DFT results

* 3C-silicon carbide (F4̄3m), vacancy–vacancy defect pair (V_C–V_Si), 3C polytype, charge 0, spin 1, about C3v symmetry, nucleus: C with 3 Si at 1.83 Å, with the most spin, mean of 3 alike: DD-PBE0 on HSE06 geometries isotropic HFCC for ¹³C 65.5 MHz, dipolar ¹³C hyperfine coupling constant T (A∥ = a_iso + 2T) 22.4 MHz, spin-up minus spin-down electron count in the atom's Voronoi cell 0.517 electrons